r2SCAN+D3(BJ) run on Hf4SSeTe6 in Pm, monoclinic, neutral interstitial Hf, 24-atom host supercell finished: maximum change in position of a host atom = 0.107 Å
DFT (r2SCAN) run on Ag4Cu3 in R-3m, rhombohedral, neutral N at an interstitial site, 28-atom host supercell finished: maximum change in position of a host atom = 0.141 Å
DFT (r2SCAN) run on Hf2MoPt in P4/mmm, neutral O interstitial, 32-atom cell finished: maximum change in position of a host atom = 0.479 Å
DFT (r2SCAN) run on La2IrPt3Si4 in P-4m2, neutral C interstitial, 40-atom cell finished: maximum change in position of a host atom = 0.367 Å
DFT (r2SCAN) run on La2AgAl7 in P-4m2, tetragonal, neutral interstitial La, 30-atom host supercell finished: maximum change in position of a host atom = 1.716 Å
DFT (r2SCAN) run on In3Al3P5Sb in Cm, monoclinic, neutral Li at an interstitial site, 36-atom host supercell finished: maximum change in position of a host atom = 0.209 Å
DFT (r2SCAN) run on V6Ge2P in P31m, trigonal, neutral O at an interstitial site, 27-atom host supercell finished: maximum change in position of a host atom = 0.249 Å
DFT (r2SCAN) run on CoAl2 in P4/mmm, tetragonal, neutral N at an interstitial site, 24-atom host supercell finished: maximum change in position of a host atom = 0.123 Å
DFT (r2SCAN) run on Y8GeSe3S3 in R-3m, rhombohedral, neutral interstitial S, 30-atom host supercell finished: maximum change in position of a host atom = 0.043 Å
DFT (r2SCAN) run on Mg14GaSn in P-6m2, hexagonal, neutral interstitial Mg, 32-atom host supercell (remark: doubtful: a label or description may not fit the structure that was computed) finished: maximum change in position of a host atom = 2.740 Å
DFT (PBEsol) run on Ge6SSe4Te in P1, triclinic, neutral Cu at an interstitial site, 24-atom host supercell finished: maximum change in position of a host atom = 0.308 Å
DFT (PBEsol) run on elpasolite Rb2NaVF6, neutral interstitial Na, 30-atom host supercell finished: maximum change in position of a host atom = 0.575 Å
DFT (r2SCAN) run on La2Zn3MnGe4 in P-4m2, neutral H interstitial, 30-atom cell finished: maximum change in position of a host atom = 0.194 Å
DFT (PBEsol) run on BaPt4In in F-43m, cubic, neutral He at an interstitial site, 24-atom host supercell finished: maximum change in position of a host atom = 0.632 Å
DFT (r2SCAN) run on InGa2As2Sb in Cm, monoclinic, neutral H at an interstitial site, 36-atom host supercell finished: maximum change in position of a host atom = 0.715 Å
DFT (r2SCAN) run on xenotime-type ScAsO4, neutral vacant O site, 36-atom host supercell finished: maximum change in position of a host atom = 0.328 Å